LDA predicts that tetragonal (P42/nmc) HfO2 with Zr on 25% of the cation sites, with the dopants filling adjacent cation planes in turn, normal to the polar phase's c axis (stress-free, Hf24Zr8O64 cell) has a shortest lattice parameter of the pseudocubic cell of 5.010 Å, an intermediate pseudocubic lattice parameter of 5.011 Å and a long-axis lattice parameter of the pseudocubic cell of 5.104 Å. r2SCAN+rVV10 predicts that a rearranged form of amorphous SiO2 with OH, after replacing 0.7 OH per nm² by Cl (1.45 nm² cell) (remark: from a provisional projection; one patch of a glass that a learned potential made) has a mean ICOHP of the intact Si–O back bonds before modification, for surface Si bonded to 1 Cl of the added atoms of -8.80 eV and an average Si-O back-bond ICOHP after surface modification (unbroken bonds, surface Si with 1 added Cl) of -8.74 eV.